crystal & case & theory & remark & share of the named motion in the band [%] \\
\hline
β-Si3N4(0001) with NH2 and NH coverages of 6.0 and 6.0 nm⁻² & band of the antisymmetric Mo-F stretch of F bonded to Mo (mixed with the motion of the slab's own bonds; the higher in wavenumber of 2 such; 2 modes per cell) at the reacting site after the step N-MoF5* + NH3 → N-MoF4(NH2)* + HF (earlier: MoF6 binds at N-H and loses F as HF; one surface proton had also moved), supercell cross-section 1.5 nm² & r2SCAN+rVV10 & the product may have lower forms; less sure, as it couples to atoms that were held & 49 \\
pristine Si(001)(2×1) & band of the scissor of SiH2 bonded to Si (mixed with the scissor of SiH2 bonded to Ge and Si; one mode per cell) at the reacting site after the step Si2H6(g) → Si2H5* + H* (at the two atoms of one dimer (bare Si and bare Ge)), supercell cross-section 2.4 nm² & r2SCAN+rVV10 & the product may have lower forms & 68 \\
α-quartz SiO2(0001) with 9.7 geminal silanols per nm² & band of the Si-O stretch of OH bonded to Si (mixed with the motion of the slab's own bonds; the lower in wavenumber of 2 such; one mode per cell), 1.4 nm² cell & r2SCAN+rVV10 & less sure, as it couples to atoms that were held & 70 \\
m-HfO2(-111) surface without adsorbates & band of the skeletal bend at Mo bonded to Cl and four O (mixed with the skeletal bend at Hf bonded to seven O; one mode per cell) at the reacting site after the step MoO2Cl2 → MoO2Cl* + Cl*, supercell cross-section 1.3 nm² & r2SCAN+rVV10 & the product may have lower forms & 41 \\